DFT results

formula  symmetry  functional  ΔH_f [eV/atom]
ZrAg3B2  P6/mmm  GGA-PBEsol  0.5